formula, system, method, TS bond distance of the O–O bond cleaved in the reaction [angstrom], TS imaginary frequency (lower bound) [cm^-1]
Si(110) with a single hydrogen atom chemisorbed on each first-layer silicon atom, "etch step H2O2(g) → H2O (near the surface, with no covalent bond to it) + O (on the site's own Si and its neighbour Si), with the surface's Si-Si parted (the first reaction of H2O2 near the Si-Si back bond of (*Si)(*SiH)SiF2; once the site has reacted with 1 HF), A_cell = 1.25 nm²", r2SCAN+rVV10, 1.64, 303